DFT results

compound & space group & system & theory & n-type conductivity effective mass from HSE06 bands [m_e] \\
\hline
AlSb & F-43m & carriers: electrons & a thermal average over PBEsol's bands (fitted to HSE06's, with spin-orbit coupling) & 0.349 \\
3R-molybdenum diselenide & - & carriers: electrons & a thermal average over PBEsol's bands (fitted to HSE06's, with spin-orbit coupling) & 0.629 \\
CsPrMgCd$_2$S$_5$ & No. 156 & carriers: electrons & a thermal average over PBEsol's bands (fitted to HSE06's) & 0.277 \\
Y$_4$C$_3$ & No. 220 & carriers: electrons & a thermal average over PBEsol's bands (fitted to HSE06's, with spin-orbit coupling) & 0.358 \\
Mg3TeO6 & R3 & carriers: electrons & a thermal average over PBEsol's bands (fitted to HSE06's) & 0.466 \\
HgZn$_3$S$_4$ & No. 215 & carriers: electrons & a thermal average over PBEsol's bands (fitted to HSE06's) & 0.188 \\
BeTe (beryllium telluride) & No. 216 & carriers: both & a thermal average over PBEsol's bands (fitted to HSE06's) & 0.367 \\
Be4GeO6 & P3 & carriers: electrons & a thermal average over PBEsol's bands (fitted to HSE06's) & 0.549 \\
orthorhombic Zn2AlSbS2 & Cmc2_1 & carriers: electrons & a thermal average over PBEsol's bands (fitted to HSE06's) & 0.184 \\
2H-tungsten diselenide & - & - & a thermal average over PBEsol's bands (fitted to HSE06's, with spin-orbit coupling) & 0.506 \\
3C-SiC & F-43m & - & a thermal average over PBEsol's bands (fitted to HSE06's) & 0.291 \\
TbBiO$_3$ & No. 148 & carriers: electrons & a thermal average over PBEsol's bands (fitted to HSE06's) & 0.679 \\
Al$_3$AsP$_2$ & No. 119 & carriers: electrons & a thermal average over PBEsol's bands (fitted to HSE06's) & 0.339 \\
Zn$_2$BeSe$_3$ & No. 36 & carriers: electrons & a thermal average over PBEsol's bands (fitted to HSE06's) & 0.185 \\
AlTe (aluminum monotelluride) & No. 194 & carriers: electrons & a thermal average over PBEsol's bands (fitted to HSE06's, with spin-orbit coupling) & 0.432 \\
TlHoS$_2$ & No. 166 & - & a thermal average over PBEsol's bands (fitted to HSE06's) & 0.892 \\